DFT results

Formula & Symmetry & Case & Theory & Electron affinity [eV] \\
\hline
alpha-AlAsO$_4$ & - & (10$\bar{1}$0) face, terminated by a half-occupied layer of AlAs, with 2 O beneath, from the bulk band edges & r²SCAN & 3.46 \\
Bi$_2$OSe$_2$ & #129 & (102) face, Bi-terminated, with Bi and O beneath, from the bulk band edges & HSE06 & 3.33 \\
BaUTiO$_6$ & #14 & (011) face, O-terminated, with O and Ba beneath, from the bulk band edges & HSE06 & 2.83 \\
Ca$_2$NbN$_3$ & #15 & (20$\bar{1}$) face, N-terminated, with Ca$_2$NbN beneath, from the bulk band edges & r²SCAN & 2.09 \\
Ag$_2$BeSiTe$_4$ & #82 & (110) face, terminated by a half-occupied layer of AgBe, with Te beneath, from the bulk band edges & HSE06 & 3.99 \\
AlNb$_4$Te$_4$Se$_4$ & #216 & (100) face, Te$_2$Se-terminated, with Se beneath, from the bulk band edges & HSE06 & 4.73 \\
Cu$_2$BeGeS$_4$ & #121 & (001) face, terminated by a half-occupied layer of Cu, with 2 S beneath, from the bulk band edges & HSE06 & 3.49 \\
CaAlTaO5 & C2/c & (110) surface, ending in O over Ca, from the bulk band edges & r²SCAN & 2.44 \\
SrMg2Sb2 & P-3m1 & (10-12) surface, ending in Sb over Mg, from the bulk band edges & r2SCAN+rVV10 & 3.24 \\
Ba$_2$Mn$_2$OSe$_2$F$_2$ & #139 & (103) face, MnO-terminated, with Se beneath, from the bulk band edges & HSE06 & 1.82 \\
MgSiTeO$_6$ & #163 & (10$\bar{1}$0) face, terminated by SiO$_2$ (out of SiTeO$_2$), with 2 O, Te (out of SiTeO$_2$) and 2 O beneath, from the bulk band edges & HSE06 & 2.20 \\
Ba$_3$Al$_2$Se$_6$ & #15 & (010) face, Ba-terminated, with 2 Se beneath, from the bulk band edges & r2SCAN+rVV10 & 1.02 \\
Sb2S3 & C2/m & (100) surface, ending in S over Sb and 2 S, from the bulk band edges & r2SCAN+rVV10 & 4.31 \\
ordered Ga$_{0.75}$Al$_{0.25}$N & #6 & (001) face, GaN-terminated, with AlN beneath, from the bulk band edges & HSE06 & 2.64 \\
Y$_6$ZrO$_{12}$ & #148 & (21$\bar{3}$1) face, terminated by 3 O, with O beneath, from the bulk band edges & r²SCAN & 5.46 \\
cubic RbNiF$_3$ & #221 & (110) face, terminated by a half-occupied layer of F, with RbNiF beneath, from the bulk band edges & r2SCAN+U & 3.27 \\
BaCo$_3$O$_6$ & #12 & (001) face, terminated by a half-occupied layer of Ba, with 3 O beneath, from the bulk band edges & r2SCAN+U & 0.53 \\
Ca$_6$Te$_5$Se & #12 & (131) face, Ca$_6$Te$_5$Se-terminated, with Ca$_6$Te$_5$Se beneath, from the bulk band edges & HSE06 & 2.59 \\
CaPtF$_6$ & #148 & (01$\bar{1}$2) face, F-terminated, with 2 F beneath, from the bulk band edges & r²SCAN & 5.22 \\
BaSr$_3$Ti$_4$O$_{12}$ & #123 & (001) face, TiO$_2$-terminated, with SrO, TiO$_2$, SrO, TiO$_2$ and SrO beneath, from the bulk band edges & r²SCAN & 4.30 \\
LaSi$_2$P$_6$ & #36 & (110) face, terminated by 2 P, with LaSiP beneath, from the bulk band edges & HSE06 & 4.07 \\
In$_2$GeSe & #122 & (101) face, terminated by a half-occupied layer of In, with Se beneath, from the bulk band edges & r2SCAN+rVV10 & 4.92 \\
Sb$_2$Te$_2$S & #62 & (011) face, Te-terminated, with Sb beneath, from the bulk band edges & HSE06 & 4.66 \\
BaTe$_2$F$_{10}$ & #15 & (40$\bar{1}$) face, terminated by F (out of 3 F), with TeF (out of TeF$_2$), F (out of TeF$_2$), 2 F (out of 3 F) and Ba beneath, from the bulk band edges & HSE06 & 1.66 \\
In$_2$Te$_5$ & #12 & (10$\bar{1}$) face, terminated by a half-occupied layer of Te, with Te and Te beneath, from the bulk band edges & HSE06 & 4.08 \\
BaUSi$_2$O$_8$ & #63 & (010) face, O-terminated, with Ba beneath, from the bulk band edges & r²SCAN & 4.10 \\
CaFeF$_5$ & #14 & (001) face, terminated by a half-occupied layer of F, with F, Fe, F, F, F, 2 Ca, F, F, F, Fe, F, 2 F and F beneath, from the bulk band edges & r2SCAN+U & 4.80 \\
Ba$_2$La$_2$CoTe$_2$O$_{12}$ & #148 & (0001) face, Ba-terminated, with 3 O beneath, from the bulk band edges & HSE06 & 0.78 \\
Co$_2$B$_2$O$_5$ & #2 & (10$\bar{1}$) face, O-terminated, with CoB beneath, from the bulk band edges & r2SCAN+U & 2.69 \\
Ge4SeS3 & Pm & (103) surface, ending in Ge over half a plane of S, GeSe (out of GeSeS) and Ge, from the bulk band edges & r2SCAN+rVV10 & 3.97 \\
BeSnAsP & Cc & (010) surface, ending in P over Be, from the bulk band edges & r²SCAN & 4.21 \\
ZrAuIn & F-43m & (110) surface, ending in ZrAuIn over ZrAuIn, from the bulk band edges & r²SCAN & 3.98 \\